DFT results

We ran HSE06//r2SCAN+rVV10 on the reaction HCl(g) → HCl(surface, split or whole) on hydroxyl-covered (111) facet of bixbyite-structured Y2O3 carrying 3.1 bridged OH groups per square nanometer, after taking up 4.1 HCl per square nanometer (1.94 nm^2 surface supercell) (remark: not checked against measurements; a rebuilt layer, which a real surface needn't reach) and found that its cumulative average reaction energy up to this coverage, starting from zero is -1.88 eV and its mean ΔE_rxn from 3.1 nm⁻² up to this coverage is -1.14 eV.